Computed values

At the r²SCAN+rVV10 level, a surface Si atom (bonded to 3 Si, and to C of the adsorbate; 0.3 Å below the adsorbate-free surface's top heavy atom; one of 4 alike) beside intact adsorbed benzene on Si(100)-p(2×2) (clean, buckled dimers) (coverage 0.85 per nm²) shows a shortest bond length Si-Si of 2.31 Å, a longest bond length Si-Si of 2.40 Å and a bond length Si-C (to the adsorbate) of 1.97 Å.